Calculated properties

NaCl-type calcium monoselenide, (110) facet, 6.3-Å-thick slab
functional: SevenNet-l3i5+D3(BJ) (machine-learned potential)
surface energy: 1.1 J/m²

Hf2ZrTiN4 (space group P2/m), W(Ti), 1/4 substitution
functional: PBE
lattice constant a: 5.507 Å
lattice constant b: 3.181 Å
lattice constant c: 5.509 Å
mean distance from the doped site to its 6 nearest neighbours: 2.274 Å
change in volume per atom: 0.099 %